Calculated properties

## K$_{2}$Ag$_{2}$TeO$_{6}$ (C2/m)
r2SCAN results
minimum tellurium–oxygen bond distance d$_{min}$: 1.93 Å
minimum silver–oxygen bond distance d$_{min}$: 2.19 Å
minimum potassium–oxygen bond distance d$_{min}$: 2.67 Å

## ZnNiMnO$_{4}$ (P4$_{1}$22)
r2SCAN+U results
minimum manganese–oxygen bond distance d$_{min}$: 1.87 Å
minimum zinc–oxygen bond distance d$_{min}$: 1.95 Å
minimum nickel–oxygen bond distance d$_{min}$: 2.03 Å

## TlHgInCl$_{4}$ (C2/m)
r2SCAN+rVV10 results
minimum indium–chlorine bond distance d$_{min}$: 2.37 Å
minimum mercury–chlorine bond distance d$_{min}$: 3.21 Å
minimum thallium–chlorine bond distance d$_{min}$: 3.25 Å

## Ba$_{2}$MgPt$_{4}$Ge$_{3}$ (P-4m2)
r2SCAN results
minimum platinum–germanium bond distance d$_{min}$: 2.57 Å
minimum magnesium–platinum bond distance d$_{min}$: 2.64 Å
minimum barium–platinum bond distance d$_{min}$: 3.42 Å

## C7H14NNaO9P2 (P-1)
r2SCAN+rVV10 results
minimum sodium–oxygen bond distance d$_{min}$: 2.24 Å

## MgHf$_{6}$Zr (Amm2)
r2SCAN results
Hf–Hf nearest-neighbor distance: 3.11 Å
minimum magnesium–hafnium bond distance d$_{min}$: 3.12 Å
minimum magnesium–zirconium bond distance d$_{min}$: 3.13 Å

## BaCa6Mg2 (C2/m)
r2SCAN results
minimum calcium–magnesium bond distance d$_{min}$: 3.42 Å
minimum barium–magnesium bond distance d$_{min}$: 3.87 Å

## Na$_{2}$MoBr$_{6}$ (R-3)
r2SCAN+U+rVV10 results
minimum molybdenum–bromine bond distance d$_{min}$: 2.57 Å
minimum sodium–bromine bond distance d$_{min}$: 2.91 Å

## Ba2InAsO (P21/m)
r2SCAN+rVV10 results
minimum indium–oxygen bond distance d$_{min}$: 2.28 Å
minimum barium–oxygen bond distance d$_{min}$: 2.59 Å
minimum indium–arsenic bond distance d$_{min}$: 2.82 Å

## CrFe2AlB4 (Pmmm)
r2SCAN results
B–B nearest-neighbor distance: 1.73 Å
minimum iron–boron bond distance d$_{min}$: 2.13 Å
minimum chromium–boron bond distance d$_{min}$: 2.23 Å
minimum aluminum–boron bond distance d$_{min}$: 2.25 Å

## Pd$_{2}$Pt$_{5}$Sb (Pbam)
r2SCAN results
minimum palladium–antimony bond distance d$_{min}$: 2.77 Å
minimum platinum–antimony bond distance d$_{min}$: 2.78 Å
Pt–Pt nearest-neighbor distance: 2.79 Å

## Zn$_{2}$CoTa$_{2}$O$_{8}$ (C2/c)
r2SCAN+U results
minimum tantalum–oxygen bond distance d$_{min}$: 1.83 Å
minimum zinc–oxygen bond distance d$_{min}$: 1.94 Å
minimum cobalt–oxygen bond distance d$_{min}$: 2.09 Å

## SiH$_{2}$SeS (P1)
r2SCAN+rVV10 results
H–H nearest-neighbor distance: 0.75 Å
minimum silicon–sulfur bond distance d$_{min}$: 2.17 Å
minimum silicon–selenium bond distance d$_{min}$: 2.28 Å

## Ca$_{2}$Fe(BO$_{3}$)$_{2}$ (C2/m)
r2SCAN+U results
minimum boron–oxygen bond distance d$_{min}$: 1.35 Å
minimum iron–oxygen bond distance d$_{min}$: 2.09 Å
minimum calcium–oxygen bond distance d$_{min}$: 2.43 Å

## IrZn (P-6m2)
r2SCAN results
minimum iridium–zinc bond distance d$_{min}$: 2.62 Å

## Zr$_{3}$PoCl$_{7}$ (P1)
r2SCAN+rVV10 results
minimum zirconium–chlorine bond distance d$_{min}$: 2.53 Å
minimum zirconium–polonium bond distance d$_{min}$: 2.89 Å

## Cs2PmUSe4 (P2/m)
r2SCAN+rVV10 results
minimum promethium–selenium bond distance d$_{min}$: 2.96 Å
minimum uranium–selenium bond distance d$_{min}$: 2.97 Å
minimum cesium–selenium bond distance d$_{min}$: 3.59 Å

## Rb2CdThS4 (P2/m)
r2SCAN+rVV10 results
minimum cadmium–sulfur bond distance d$_{min}$: 2.77 Å
minimum thorium–sulfur bond distance d$_{min}$: 2.78 Å
minimum rubidium–sulfur bond distance d$_{min}$: 3.25 Å

## ScPd$_{2}$Ga (P6$_{3}$/mmc)
r2SCAN results
minimum palladium–gallium bond distance d$_{min}$: 2.58 Å
minimum scandium–palladium bond distance d$_{min}$: 2.85 Å

## Li$_{4}$Ni$_{7}$O$_{14}$ (P-1)
r2SCAN+U results
minimum nickel–oxygen bond distance d$_{min}$: 1.84 Å
minimum lithium–oxygen bond distance d$_{min}$: 2.05 Å

## half-Heusler CePdBi
r2SCAN+rVV10 results
minimum cerium–palladium bond distance d$_{min}$: 2.96 Å
minimum palladium–bismuth bond distance d$_{min}$: 2.96 Å

## TlBa$_{2}$LaF$_{8}$ (I-4m2)
r2SCAN results
minimum lanthanum–fluorine bond distance d$_{min}$: 2.46 Å
minimum barium–fluorine bond distance d$_{min}$: 2.68 Å
minimum thallium–fluorine bond distance d$_{min}$: 2.80 Å

## BaCdBiF (P4/nmm)
r2SCAN+rVV10 results
minimum barium–fluorine bond distance d$_{min}$: 2.68 Å
minimum cadmium–bismuth bond distance d$_{min}$: 2.99 Å

## C12H14N4O6 (P-1)
r2SCAN+rVV10 results
minimum hydrogen–oxygen bond distance d$_{min}$: 1.01 Å
minimum carbon–hydrogen bond distance d$_{min}$: 1.08 Å
minimum carbon–oxygen bond distance d$_{min}$: 1.22 Å
minimum carbon–nitrogen bond distance d$_{min}$: 1.34 Å

## Sc$_{2}$MgAu$_{4}$In (R-3m)
r2SCAN results
minimum magnesium–gold bond distance d$_{min}$: 2.79 Å
minimum scandium–gold bond distance d$_{min}$: 2.84 Å
minimum gold–indium bond distance d$_{min}$: 2.94 Å

## Na$_{3}$Ag$_{2}$Sn$_{4}$ (C2/m)
r2SCAN results
minimum silver–tin bond distance d$_{min}$: 2.77 Å
minimum sodium–silver bond distance d$_{min}$: 3.13 Å
minimum sodium–tin bond distance d$_{min}$: 3.24 Å

## SrLaZn$_{4}$ (Imm2)
r2SCAN results
Zn–Zn nearest-neighbor distance: 2.66 Å
minimum lanthanum–zinc bond distance d$_{min}$: 3.14 Å
minimum strontium–zinc bond distance d$_{min}$: 3.21 Å

## AuRhTeO6 (P-31c)
r2SCAN results
minimum tellurium–oxygen bond distance d$_{min}$: 1.95 Å
minimum rhodium–oxygen bond distance d$_{min}$: 2.00 Å
minimum gold–oxygen bond distance d$_{min}$: 2.25 Å

## C$_{10}$H$_{10}$Br$_{2}$O$_{6}$ (Cc)
r2SCAN+rVV10 results
minimum hydrogen–oxygen bond distance d$_{min}$: 0.98 Å
minimum carbon–hydrogen bond distance d$_{min}$: 1.09 Å
minimum carbon–oxygen bond distance d$_{min}$: 1.21 Å
C–C nearest-neighbor distance: 1.35 Å
minimum carbon–bromine bond distance d$_{min}$: 1.89 Å

## Sc2NbRu5B2 (P4/mbm)
r2SCAN results
minimum ruthenium–boron bond distance d$_{min}$: 2.21 Å
minimum niobium–ruthenium bond distance d$_{min}$: 2.64 Å
minimum scandium–boron bond distance d$_{min}$: 2.73 Å

## Sc6ZnSb2 (P-62m)
r2SCAN results
minimum scandium–zinc bond distance d$_{min}$: 2.74 Å
minimum scandium–antimony bond distance d$_{min}$: 2.96 Å

## Y$_{2}$Zr$_{3}$Ir$_{2}$ (C2/m)
r2SCAN results
minimum zirconium–iridium bond distance d$_{min}$: 2.67 Å
minimum yttrium–iridium bond distance d$_{min}$: 3.04 Å